Simulation summary

Formula & System & Functional & Remark & IAO partial charge on Hf in the ground state [e] \\
\hline
amorphous Hf0.5Zr0.5O2 on amorphous SiO2 & Hf atom (bonded to 6 O at 1.96 to 2.62 Å; 4.6 Å from the defect's centre; 1.7 Å into the amorphous Hf0.5Zr0.5O2 from the interface) at interstitial H (charge +1; 1.7 Å into the amorphous SiO2 from the interface) in a stack & HSE06 & one small model of the interface & 1.61 \\